First-principles data

We ran PBEsol on Ti3CrN4 (P4/mmm) and found that its density of states within about 0.4 eV of the Fermi level is 0.438 states/eV per atom and its largest spin moment on one atom is 2.053 μB.

We ran LAK on a free-standing 2D crystal of WSSe (R3m) (2 layers) and found that its hole mass (harmonic mean over directions) is 0.945 m_e.

When a sheet of Mn4Se3Te (Amm2) (2 layers) is calculated with PBE+D3(BJ), the cleavage energy is 0.5 J/m2.

When a (111) slab of diamond cubic silicon (Fd-3m) (15.7 Å film, hydrogen-capped) is calculated with rSCAN, the electron affinity is 3.8 eV.

We ran PBEsol on a neutral S vacancy (next to 3 Hg and 1 Zn) in CdHgZn2S4 (P3m1) (under +2.4% of biaxial strain in the (0001) plane, 32-atom cell) and found that its theoretical widest gap near the Fermi level is 0.940 eV and its theoretical gap between filled and empty levels is 0.940 eV.

When Zr replacing Ta (3-fold site) in ordered Ta0.5Nb0.5N (P-6) (1 in 9) is calculated with PBE, the density of states within about 0.4 eV of the Fermi level is 0.107 states/eV per atom.

When a neutral Mg vacancy in MgMnO3 (R-3) (40-atom cell) is calculated with PBEsol, the mean outward shift of the defect site's first shell of neighbours is 0.103 Å and the largest shift of a host atom is 0.171 Å.

When PdNiGeSi (Pmc21) is calculated with PBEsol, the density of states within about 0.2 eV of the Fermi level is 0.264 states/eV per atom.

When a neutral Co vacancy in FeCoNi (I4mm) (27-atom cell) is calculated with r2SCAN, the density of states within about 0.4 eV of the Fermi level is 0.735 states/eV per atom, the spin polarisation near the Fermi level is -64.07 %, the net spin moment of the cell is 46.39 μB and the largest spin moment on one atom is 2.913 μB.

We ran PBEsol on a neutral Nb vacancy (4-fold site) in YScNb2O8 (P2) (24-atom cell, from the pure elements) and found that its formation energy is 16.9 eV.

When Fe replacing Pt in vacancy-ordered double perovskite cesium platinum iodide (1 in 4) is calculated with r2SCAN (remark: doubtful: the moment doesn't fit the electron count, so bands are partly filled on this k-mesh), the net spin moment of the cell is 5.498 μB and the largest spin moment on one atom is 3.825 μB.

We ran r2SCAN on La5Sn3Cl (P63/mcm) and found that its density of states within about 0.4 eV of the Fermi level is 0.730 states/eV per atom.

We ran PBE+U on Be2ZnCdSe3Te (Pmm2) (remark: doubtful) and found that its hole mass (harmonic mean over directions) is 0.527 m_e.

When TlInP2S7 (C2) is calculated with PBE, the lattice constant a is 8.910 Å, the lattice constant b is 10.17 Å and the lattice constant c is 6.849 Å.

When a (100) slab of In2BAs3 (Imm2) (9.8 Å film) is calculated with PW91, the ionization energy is 4.8 eV.

We ran LDA on a (110) slab of FeCoNi2B2 (Fmm2) (7.3 Å film) and found that its net magnetic moment is 0.6 μB/atom.